DFT results

[r2SCAN+rVV10] bilayer of α-In2Se3-type Ga2Se3 (fourfold side down) midway between AbBcA BcCaB and AbBcA CaAbC stacking, stacking notation starts at the bottom, capitals mark anions (remark: not checked against measurements): energy relative to AbBcA BcCaB stacking = 17.50 meV per unit cell, vertical distance between the nearest atomic planes of adjacent layers = 3.372 Å, potential step ΔV (upper minus lower vacuum) = -2490.4 mV
[HSE06-D3(BJ) on r2SCAN+rVV10 geometries] bilayer of α-In2Se3-type Ga2S3 (fourfold side down) in AbBcA CaAbC stacking, stacking notation starts at the bottom, capitals mark anions (remark: not checked against measurements; sensitive to the layer spacing, which this method didn't relax): energy relative to AbBcA BcCaB stacking = 4.26 meV per unit cell